Simulation summary

At the r²SCAN+rVV10 level, Fd-3m YNi2(111) on P42/mnm GeO2(101) (remark: this method failed a lab check: work of separation) shows a work of separation per unit area of 4.55 J m⁻².

At the r²SCAN+rVV10 level, a Na(110)/Mo2C(110) stack shows an interface separation energy of 1.43 J m⁻², a work of adhesion Wad (at most 2γ_metal) of 0.526 J m⁻², a contact angle (CA) of 0 ° and an interface spacing of 1.95 Å.

According to r²SCAN+rVV10, an InSe(0001) (P6_3/mmc)/RbLaSe2(0001) stack has a work of separation per unit area of 0.167 J m⁻², a shortest nearest-neighbour distance across the interface of 3.34 Å and a dipole potential step across the interface of 1.64 eV.

According to r²SCAN+rVV10, an ε-GaSe(0001)/hexagonal CdS(11-20) stack has a work of separation per unit area of 0.231 J m⁻², a shortest nearest-neighbour distance across the interface of 3.54 Å and a dipole potential step across the interface of -0.316 eV.

According to r²SCAN+rVV10, a NiS(11-20)/MgF2(100) stack, fit 2 (remark: this method failed a lab check: work of separation) has a work of separation per unit area of 0.232 J m⁻².

According to r²SCAN+rVV10, a Na(100)/In(001) stack, fit 3 has a work of separation per unit area of 0.868 J m⁻², a shortest nearest-neighbour distance across the interface of 3.05 Å and a contact potential difference (CPD) of -1.42 eV.

At the r²SCAN+rVV10 level, a Cu(100)/MgTe2O5(001) stack (remark: this method failed a lab check: work of separation) shows a work of separation per unit area of 0.504 J m⁻².

At the r²SCAN+rVV10 level, a SrMg2As2(10-11)/BaS3(100) stack shows a work of separation per unit area of 0.522 J m⁻², a shortest nearest-neighbour distance across the interface of 2.50 Å and a dipole potential step across the interface of -0.215 eV.